First-principles data

HSE06 predicts that Cu2HgBrCl2I in P1, triclinic has a computed band gap of 1.78 eV. HSE06 predicts that 2H graphite (C) (-1% uniaxial strain along [1-100]) has a computed band gap of 0.00 eV. In experiments on unstrained C (graphite, P63/mmc), the band gap is 0.0 eV (0 K). r²SCAN+D3(BJ)-ATM predicts that SrGaAlTe2S2 in Pnc2, orthorhombic has a computed band gap of 2.31 eV. LDA gives HfPd2Al in I4/mmm, tetragonal a computed band gap of 0.00 eV. Experimentally, HfPd2Al (L2_1, Fm-3m) has a band gap of 0 eV (a metal, no gap). HSE06 predicts that SnGe2Si5 in P-42m, tetragonal (+1% uniaxial strain along [001]) has a computed band gap of 0.77 eV. vdW-DF predicts that Ga5Al3N8 in R3m, rhombohedral has a computed band gap of 2.50 eV. HSE06 gives MgLu2GeO6 in R3, rhombohedral (-2.4% biaxial strain in the (0001) plane) a computed band gap of 6.26 eV. HSE06 predicts that rutile SnO2 in P4_2/mnm, tetragonal (-1.5% uniaxial strain along [110]) has a computed band gap of 2.89 eV. Experiment gives unstrained SnO2 (P42/mnm) a band gap of 3.62 eV (300 K).